hexagonal La2Ge (P-62m)
functional: DFT (r2SCAN)
plasma frequency: 1.80 eV
rms Fermi velocity: 2.31 ×10⁵ m/s
resistivity times mean free path: 38.9 ×10⁻¹⁶ Ω m²
lowest plasma frequency: 1.49 eV
highest plasma frequency: 2.29 eV
resistivity times mean free path along best axis: 24.2 ×10⁻¹⁶ Ω m²

trigonal Sn2Sb2Te5 (P-3m1)
functional: r2SCAN+rVV10
electrons per atom (filled shells, Sn 5s): 1.9
band centre from the valence band top (filled shells, Sn 5s): -6.41 eV
electrons per atom (filled shells, Sn 5p): 2.0
electrons per atom (filled shells, Sb 5s): 1.9
band centre from the valence band top (filled shells, Sb 5s): -9.29 eV
electrons per atom (filled shells, Sb 5p): 2.8

orthorhombic Zr2Fe3Ga4 (Fmmm)
functional: DFT (r2SCAN)
electrons per atom (filled shells, Zr 4d): 3.1
band centre from the Fermi level (filled shells, Zr 4d): -2.14 eV
electrons per atom (filled shells, Fe 3d): 6.7
band centre from the Fermi level (filled shells, Fe 3d): -2.54 eV
electrons per atom (filled shells, Ga 4s): 1.1
band centre from the Fermi level (filled shells, Ga 4s): -6.68 eV

Cs4P2Se9 (C2/c)
functional: r2SCAN+rVV10 shifted to the HSE06 gap
calculated onset above band gap: 0.12 eV
onset of direct absorption at 10 per μm: 3.03 eV
direct absorption at 589 nm: 0.00 per μm
efficiency of an ideal solar cell 0.5 μm thick by direct absorption: 11.1 %